Computed values

## HfNbN2 (P4/mmm), on the lattice of HfZrN2
GGA-PBEsol results
remark: doubtful
average band velocity magnitude at E_F: 8.127 10⁵ m/s

## SnBeSe2 (R-3m)
GGA-PBE results
remark: doubtful
frequency of the lowest Γ-point optical mode (negative values denote imaginary frequencies): 65.49 cm^-1

## Ag2AlBZrO6 (R3m), keeping the K2AlBZrO6 lattice
PBE0@PBE results
calculated smallest valence-to-conduction band gap at the same k-point: 3.182 eV

## NbWS2Se2 (P-6m2), +2% biaxial strain in (0001), no Poisson relaxation
PBE+D3(BJ) results
average nearest-neighbor distance ⟨d_NN⟩: 2.515 Å
shortest bond length from Nb to its first coordination sphere: 2.480 Å
largest Nb–ligand distance in the first coordination shell: 2.480 Å

## PtNi3 (P2/m)
GGA-PBEsol results
total magnetic moment per atom: 0.52 μB per atom
measured: Ni0.75Pt0.25 (alloy): saturation moment per atom = 0.44 μB

## Ta3Nb4N7 (C2/m), at 3 GPa
r²SCAN results
density of states N(E) averaged over approximately E_F ± 0.4 eV: 0.365 states/eV per atom

## AgBr (Fm-3m), keeping the AgCl lattice
GGA-PBE results
calculated smallest valence-to-conduction band gap at the same k-point: 2.884 eV
measured: unstrained AgBr (phase not stated): smallest direct gap = 4.44 eV (4.2 K, exciton peak plus binding energy, optical absorption)

## InGa2BAs4 (P3m1)
PET-OMat-S (machine-learned potential) results
remark: without LO-TO splitting
top zone-centre optical mode: 576 cm^-1

## InGaAl2P4 (Pm)
HSE06@PBE results
calculated band gap: 2.09 eV

## TiReS3Se (P3m1), -3% biaxial strain in the (0001) plane, other dimensions held
LDA results
highest spin magnetic moment among all atomic sites: 0.002 μ_B

## Ge5Si (P-3m1), -3% biaxial strain in the (0001) plane
LDA results
total energy per atom referenced to zero strain: 23.43 meV per atom
average in-plane stress (tensile positive): -6.066 GPa

## SrNiMnAs2 (I-4m2)
SevenNet-0 (machine-learned potential) results
K_0: 53 GPa

## BiTeCl (P6_3mc), -0.75% uniaxial strain parallel to [0001]
r²SCAN+D3(BJ) results
strain averaged over the two transverse directions: 0.154 %

## ordered ZrGe0.5Si0.5O4 (I-4), under biaxial strain of -1.5% in the (110) plane
GGA-PBEsol results
total energy per atom referenced to zero strain: 5.110 meV per atom
average in-plane stress (tensile positive): -5.338 GPa

## ordered InP0.5As0.5 (P-4m2)
r²SCAN results
volume per atom: 27.1 Å^3/atom

## Hf2TiVO8 (P2/m)
rSCAN results
remark: doubtful
hole eff. mass (directional harmonic avg.): 2.456 m_e